DFT results

Mg2ZnNpO6 (magnesium zinc neptunium oxide) (space group R3); r2SCAN+U; mean Bader atomic volume of magnesium: 4.8 Å^3; mean Bader atomic volume of zinc: 9.1 Å^3; mean Bader atomic volume of neptunium: 13.9 Å^3; mean Bader atomic volume of oxygen: 13.6 Å^3
Ce2UO6 (cerium uranium oxide) (space group P-3m1); r2SCAN+U; E_f: -3.8 eV atom⁻¹
ScTi2NiCu2Al3 (space group Amm2); r2SCAN meta-GGA; unscreened Drude plasma energy: 2.90 eV; smallest principal value of unscreened ħω_p: 2.31 eV; lowest plasmon energy ħω_pl: 15.71 eV; plasmonic figure of merit −ε′/ε″ at 633 nm: 0.09; α_s (opaque sample): 43 %; visible light transmission (VLT) through a 10 nm film: 26 %
K2Ag2PuTe4 (potassium silver plutonium telluride) (space group C2/m); r2SCAN+rVV10; nearest-neighbour Ag–Te distance: 2.80 Å; nearest-neighbour Pu–Te distance: 3.07 Å; nearest-neighbour K–Te distance: 3.51 Å